the gas-phase reaction V(NHtBu)4 → V(NH2)(NHtBu)3 + Me2C=CH2 | ωB97M-V//PBE0-D3(BJ) (remark: not checked against measurements) | activation enthalpy at 298 K (one step) 290.0 kJ/mol | Gibbs energy of activation at 298 K and 1 bar (one step) 290 kJ/mol | Gibbs energy of activation at 500 K and 1 bar (one step) 291 kJ/mol | Gibbs energy of activation at 700 K and 1 bar (one step) 291 kJ/mol
aqueous conversion of [Ni(C6H6O7)(H2O)3] (octahedral, triplet, ligand bound by 1 alcohol OH and 2 carboxyl O, protonated at carboxyl O and coordinated alcohol O) to [Ni(C6H6O7)(H2O)5] (octahedral, triplet, ligand bound by 1 carboxyl O, protonated at alcohol O and carboxyl O), balanced by liquid water; ligand, in any protonation state: citrate | r2SCAN-D4/SMD//B3LYP-D4 with no outer waters (remark: not checked against measurements) | standard Gibbs energy change at 25 °C 16.0 kJ/mol